crystal  space group  method  mean electron effective mass [m_e]
CaZnAsCl  R-3m, No. 166  HSEsol  0.17